* tetragonal CaWS4 (calcium tungsten sulfide) (space group I4_1/a): LMBJ calculated band gap 1.43 eV
* rhombohedral Y2CoMnO6 (yttrium cobalt manganese oxide) (space group R-3): r2SCAN-L calculated band gap 0.00 eV
* rhombohedral Mg2Hg3Zn2Te7 (magnesium mercury zinc telluride) (space group R3m), -1.5% biaxial strain in the (10-10) plane: WC calculated band gap 0.30 eV
* tetragonal BaCu2Se4 (barium copper selenide) (space group I4_1/a): r2SCAN calculated band gap 0.00 eV
* monoclinic C28H16N2 (space group C2/c), at 1.5 GPa: DD-RSH-CAM calculated band gap 3.01 eV
* trigonal TiMoS2Se2 (space group P3m1), +1.5% uniaxial strain along [11-20]: MGGAC calculated band gap 0.00 eV
* tetragonal MgLi2SnS4 (magnesium lithium tin sulfide) (space group I-42m): DD-r2SCANH calculated band gap 4.13 eV
* MgZnSnO4 (space group Cm): r2SCAN+rVV10 calculated band gap 2.36 eV
* C10H6S2 (space group P-1), at 2 GPa: r2SCAN+D3(BJ) calculated band gap 2.32 eV
* trigonal NbHf2Se2Te4 (space group P3m1): PBEsol calculated band gap 0.00 eV
* SrMg4Ag5 (space group P4/mmm): PBEsol calculated band gap 0.00 eV
* tetragonal Co-Pt-Ni compound CoPt4Ni3 (space group I4/mmm), at 1.5 GPa: PBEsol calculated band gap 0.00 eV
* antiperovskite Sr3GeO (space group Pnma), -1.2% uniaxial strain along [010]: evGW0@r2SCAN (remark: doubtful: the k-mesh, or the interpolation on it, may be too coarse) calculated band gap 0.81 eV
* rhombohedral CsICl6 (space group R-3), -3% biaxial strain in the (0001) plane: DD-RSH-CAM calculated band gap 4.34 eV
* tetragonal Pb2BeSSe2 (space group I4mm): HSE06 calculated band gap 0.51 eV
* triclinic Co-Pt-Cu compound Co2PtCu4 (space group P1): BEEF-vdW calculated band gap 0.00 eV